## CaHfO2S (P4/mmm, tetragonal)
DFT-r2SCAN results
remark: doubtful
reciprocal of the direction-averaged inverse hole effective mass: 1.651 mₑ

## S5Sc2Zn2 (P-3m1, trigonal)
DFT (LDA) results
conduction-band effective mass: 0.37 mₑ